Calculated properties

AM05 predicts that TaTi4CN4 (P3m1) (remark: doubtful: the run may have ended in a false, metastable or unconverged electronic or spin state) has a total magnetic moment per atom of 0.04 μB/atom.

HSE06 predicts that Pb4CGe3 (P-4m2) (-1.5% biaxial strain in the (001) plane) has an atomic volume of 27.7 Å^3/atom.

PBEsol predicts that Ga3AlAs2Sb2 (P3m1) (-3% biaxial strain in the (11-20) plane, other dimensions held) has a strain energy per atom of 21.92 meV atom⁻¹ and a mean in-plane stress σ∥ (positive = tensile) of -4.896 GPa.

PET-OMAD-S (machine-learned potential) predicts that Ga4AlN5 (R3m) has a G_Hill of 102.3 GPa, an E_VRH of 258.8 GPa, an elastic stiffness constant C11 of 347.2 GPa, an elastic stiffness constant C12 of 114.4 GPa, an elastic stiffness constant C13 of 87.09 GPa and an elastic stiffness constant C33 of 376.1 GPa.